Calculated properties

r2SCAN+rVV10 shifted to the HSE06 gap run on AlBr₂Cl (Amm2, #38) finished: a-axis refractive index at 589 nm = 1.90, b-axis refractive index at 589 nm = 1.84, n_c(589 nm) = 1.87